Computed values

With vdW-DF-cx, we obtain for rhombohedral In2PSb (R3m) a computed band-gap energy of 0.00 eV.
With HSE06, we obtain for hexagonal Sn2PbSi (tin lead silicide) (P-6m2) a computed band-gap energy of 0.00 eV.
With LDA (VWN), we obtain for rhombohedral Zr2Ru3Si (zirconium ruthenium silicide) (R-3m) a computed band-gap energy of 0.00 eV.
Calculations on vacancy-ordered double perovskite rubidium hexachlorotitanate with r2SCAN yield a computed band-gap energy of 2.45 eV.
Calculations on tetragonal Mg2ZnO3 (magnesium zinc oxide) (I4/mmm) (+1.2% strain applied along the [110] axis) with evGW0@PBEsol yield a computed band-gap energy of 4.84 eV.
With DSH, we obtain for rhombohedral zinc silicon nitride (R-3m) (-0.5% strain applied along the [11-20] axis) a computed band-gap energy of 4.01 eV.
With GW (G0W0@HSE06), we obtain for CsRb2LaI6 (R3) a computed band-gap energy of 6.23 eV.
Calculations on tetragonal CaCo2Ge2 (calcium cobalt germanide) (I4/mmm) with optB88-vdW yield a computed band-gap energy of 0.00 eV.
With r2SCAN, we obtain for rhombohedral KY2NbO6 (potassium yttrium niobium oxide) (R3) a computed band-gap energy of 4.15 eV.
With PBEsol, we obtain for tetragonal BaZnAsF (P4/nmm) a computed band-gap energy of 0.22 eV.
Calculations on tetragonal NaCuC2 (sodium copper carbide) (P4/mmm) (-1% strain applied along the [100] axis) with rev-vdW-DF2 yield a computed band-gap energy of 0.97 eV.
Calculations on rhombohedral Zr3Si3N8 (R-3m) with PBEsol yield a computed band-gap energy of 0.97 eV.
Calculations on NiCoS2 (P-4m2) (+1% uniaxial strain along [100]) with r2SCAN+rVV10 yield a computed band-gap energy of 0.00 eV.
Calculations on Au2CdSnS3Se (Cm) with HSE06 yield a computed band-gap energy of 0.99 eV.
Experiment gives unstrained WO3 (phase not stated) a band gap of 2.8 eV (orthorhombic). Calculations on tetragonal tungsten trioxide (P-421m) ((001) in-plane biaxial strain of +1.5%) with B3LYP yield a computed band-gap energy of 3.37 eV.
Calculations on hexagonal Zr3IrRhNiAl3 (P-6) with HSE06 yield a computed band-gap energy of 0.00 eV.
With SCAN+rVV10, we obtain for rhombohedral magnesium hafnate (R-3) a computed band-gap energy of 5.63 eV.
Calculations on Pt3AuAl8 (Pm-3m) with HSE06 yield a computed band-gap energy of 0.00 eV.
With RS-DDH, we obtain for scheelite-type calcium tungstate ((001) in-plane biaxial strain of +1.5%) a computed band-gap energy of 6.73 eV.
Calculations on α-RbN3 (I4/mcm) with HSE06 yield a computed band-gap energy of 5.53 eV.
With HSE06, we obtain for orthorhombic V2MoO8 (vanadium molybdenum oxide) (Cmm2) ((001) in-plane biaxial strain of +1%) a computed band-gap energy of 2.07 eV.
With PBEsol, we obtain for orthorhombic Sn3GeO8 (Cmmm) a computed band-gap energy of 0.89 eV.
Calculations on trigonal Sn3S5Se (P3m1) (cell parameters taken from V3S5Se) with r2SCAN+D3(BJ) yield a computed band-gap energy of 0.00 eV.
Calculations on rhombohedral HgIn4Sb4S (R3m) (+2% strain applied along the [1-100] axis) with HSE06 yield a computed band-gap energy of 0.15 eV.
Calculations on Ba2AlTaO6 (Pmmm) (on the lattice of Pb2AlTaO6) with HSE06 yield a computed band-gap energy of 2.18 eV.
With HSE06, we obtain for orthorhombic sodium carbide (Immm) a computed band-gap energy of 4.81 eV.
With r2SCAN+D3(BJ)-ATM, we obtain for monoclinic strontium orthogermanate (P21/m) (at a pressure of 6 GPa) a computed band-gap energy of 4.80 eV.
With r2SCAN, we obtain for tetragonal ZrIn2Al intermetallic (I4/mmm) a computed band-gap energy of 0.00 eV.
With HSE06, we obtain for tetragonal Cd2SnSiAs4 (I-42m) (cell parameters taken from Cd2SnGeAs4) a computed band-gap energy of 0.00 eV.
Calculations on tetragonal AgCuPbSiTe4 (I-4) with HSEsol yield a computed band-gap energy of 0.81 eV.
Experiment gives unstrained WS2 (P63/mmc) a band gap of 1.32 eV (indirect, bulk). With HSE06+D3, we obtain for 2H-tungsten disulfide (P63/mmc) (sheared by +4.5% between the [0001] and [1-100] axes) a computed band-gap energy of 1.66 eV.
With HSE06, we obtain for monoclinic Rb2HOBr (P21/m) (+1% strain applied along the [001] axis) a computed band-gap energy of 4.97 eV.